First-principles data

crystal	symmetry	theory	result	observed
Ni$_{3}$Ge$_{2}$	No. 166	r2SCAN	ρ$_{calc}$ 8.24 g/cm^3; decomposition energy (negative if stable) 6 meV/atom; cohesive energy 4.61 eV per atom; density of states at the Fermi energy 0.60 per eV per atom	-
Li$_{4}$GeO$_{4}$	No. 63	r2SCAN	ρ$_{calc}$ 3.19 g/cm^3; decomposition energy (negative if stable) -32 meV/atom; cohesive energy 4.54 eV per atom	-
La$_{5}$Te$_{4}$I	No. 166	r2SCAN+rVV10	ρ$_{calc}$ 6.56 g/cm^3; decomposition energy (negative if stable) 29 meV/atom; cohesive energy 4.96 eV per atom; density of states at the Fermi energy 0.65 per eV per atom	-
KRh2P2	I4/mmm	r2SCAN	ρ$_{calc}$ 5.09 g/cm^3; decomposition energy (negative if stable) -99 meV/atom; cohesive energy 4.55 eV per atom; density of states at the Fermi energy 0.27 per eV per atom	-
ZrGeSi	No. 187	r2SCAN	ρ$_{calc}$ 5.98 g/cm^3; decomposition energy (negative if stable) 507 meV/atom; cohesive energy 4.89 eV per atom; density of states at the Fermi energy 0.51 per eV per atom	-
trigonal V$_{6}$C$_{5}$	-	r2SCAN	ρ$_{calc}$ 5.69 g/cm^3; decomposition energy (negative if stable) -25 meV/atom; cohesive energy 6.67 eV per atom; density of states at the Fermi energy 0.51 per eV per atom	-
Ga$_{2}$Au$_{5}$Ag$_{4}$	No. 55	r2SCAN	ρ$_{calc}$ 13.68 g/cm^3; decomposition energy (negative if stable) 23 meV/atom; cohesive energy 3.22 eV per atom; density of states at the Fermi energy 0.28 per eV per atom	-
Ti$_{2}$CN	No. 166	optB86b-vdW	ρ$_{calc}$ 5.19 g/cm^3; decomposition energy (negative if stable) 7 meV/atom; density of states at the Fermi energy 0.34 per eV per atom	-
Al$_{2}$Ni	No. 139	r2SCAN	ρ$_{calc}$ 4.19 g/cm^3; decomposition energy (negative if stable) 60 meV/atom; cohesive energy 4.42 eV per atom; density of states at the Fermi energy 0.37 per eV per atom	-
Ir$_{3}$Ge$_{7}$	No. 229	r2SCAN	ρ$_{calc}$ 10.92 g/cm^3; decomposition energy (negative if stable) 8 meV/atom; cohesive energy 5.07 eV per atom; density of states at the Fermi energy 0.07 per eV per atom	-
NiRe$_{3}$Ti$_{4}$	No. 123	r2SCAN	ρ$_{calc}$ 11.47 g/cm^3; decomposition energy (negative if stable) 18 meV/atom; cohesive energy 6.20 eV per atom; density of states at the Fermi energy 0.57 per eV per atom	-
SrW4O12	Im-3m	r2SCAN	ρ$_{calc}$ 7.43 g/cm^3; decomposition energy (negative if stable) 13 meV/atom; cohesive energy 6.47 eV per atom; density of states at the Fermi energy 0.16 per eV per atom	-
MnIr2	Immm	r2SCAN	ρ$_{calc}$ 17.60 g/cm^3; decomposition energy (negative if stable) 95 meV/atom; cohesive energy 6.04 eV per atom; density of states at the Fermi energy 0.85 per eV per atom	-
Pd$_{2}$AcGe$_{2}$	No. 15	r2SCAN	ρ$_{calc}$ 9.11 g/cm^3; decomposition energy (negative if stable) 48 meV/atom; cohesive energy 4.70 eV per atom; density of states at the Fermi energy 0.51 per eV per atom	-
TaLaBa$_{2}$O$_{6}$	No. 12	r2SCAN	ρ$_{calc}$ 7.08 g/cm^3; decomposition energy (negative if stable) -31 meV/atom; cohesive energy 6.68 eV per atom	-
Bi$_{3}$Sr	No. 221	r2SCAN	ρ$_{calc}$ 9.20 g/cm^3; decomposition energy (negative if stable) 55 meV/atom; cohesive energy 2.64 eV per atom; density of states at the Fermi energy 0.44 per eV per atom	-
ScSb3S6	R-3	r2SCAN+rVV10	ρ$_{calc}$ 3.89 g/cm^3; decomposition energy (negative if stable) 80 meV/atom; cohesive energy 3.80 eV per atom	-
C$_{5}$N$_{4}$	No. 82	r2SCAN	ρ$_{calc}$ 3.59 g/cm^3; decomposition energy (negative if stable) 418 meV/atom; cohesive energy 5.95 eV per atom	-
ScZr4N5	C2/m	r2SCAN	ρ$_{calc}$ 6.69 g/cm^3; decomposition energy (negative if stable) 9 meV/atom; cohesive energy 7.08 eV per atom; density of states at the Fermi energy 0.29 per eV per atom	-
GeSe	No. 63	r2SCAN+rVV10	ρ$_{calc}$ 5.54 g/cm^3; decomposition energy (negative if stable) 79 meV/atom; cohesive energy 3.54 eV per atom	GeSe (Pnma): cohesive energy 642 kJ/mol (heats of formation); GeSe (orthorhombic, Pnma): density 5.529 g/cm³
Ti$_{4}$Cu$_{3}$CaO$_{12}$	No. 204	r2SCAN	ρ$_{calc}$ 5.06 g/cm^3; decomposition energy (negative if stable) 11 meV/atom; cohesive energy 5.91 eV per atom	-
AgBaSeF	No. 129	r2SCAN	ρ$_{calc}$ 6.34 g/cm^3; decomposition energy (negative if stable) -54 meV/atom; cohesive energy 4.35 eV per atom	-
RhIn2Si2	C2/m	r2SCAN	ρ$_{calc}$ 6.98 g/cm^3; decomposition energy (negative if stable) 211 meV/atom; cohesive energy 4.05 eV per atom; density of states at the Fermi energy 0.41 per eV per atom	-
Ga$_{3}$AuY$_{2}$	No. 156	PBEsol	ρ$_{calc}$ 8.03 g/cm^3; decomposition energy (negative if stable) 15 meV/atom; density of states at the Fermi energy 0.24 per eV per atom	-
Pt$_{2}$Sm$_{5}$Te$_{2}$	No. 64	r2SCAN	ρ$_{calc}$ 9.24 g/cm^3; decomposition energy (negative if stable) 16 meV/atom; density of states at the Fermi energy 0.71 per eV per atom	-
Ge$_{3}$Te$_{4}$	No. 62	r2SCAN	ρ$_{calc}$ 5.44 g/cm^3; decomposition energy (negative if stable) 69 meV/atom; cohesive energy 2.95 eV per atom	-
OsNiBaO$_{6}$	No. 149	r2SCAN	ρ$_{calc}$ 6.11 g/cm^3; decomposition energy (negative if stable) 26 meV/atom; cohesive energy 5.13 eV per atom; density of states at the Fermi energy 0.03 per eV per atom	-
CrBiO$_{4}$F	No. 14	r2SCAN+U	ρ$_{calc}$ 5.77 g/cm^3; decomposition energy (negative if stable) -13 meV/atom	-
A15 Zr3Sn	Pm-3n	r2SCAN	ρ$_{calc}$ 7.28 g/cm^3; decomposition energy (negative if stable) 24 meV/atom; cohesive energy 5.48 eV per atom; density of states at the Fermi energy 1.00 per eV per atom	-
wurtzite SiC	-	r2SCAN+rVV10	ρ$_{calc}$ 3.23 g/cm^3; decomposition energy (negative if stable) -319 meV/atom; cohesive energy 6.58 eV per atom	density 3.2 g/cm³ (2H wurtzite, single crystal, X-ray density, X-ray diffraction); SiC (phase not stated): cohesive energy 1183 kJ/mol
Mn$_{2}$Sr$_{2}$Sb$_{2}$O	No. 194	r2SCAN+rVV10	ρ$_{calc}$ 5.24 g/cm^3; decomposition energy (negative if stable) -18 meV/atom; cohesive energy 4.11 eV per atom	-
SnTi$_{4}$O$_{10}$	No. 2	r2SCAN	ρ$_{calc}$ 4.83 g/cm^3; decomposition energy (negative if stable) 30 meV/atom; cohesive energy 6.36 eV per atom	-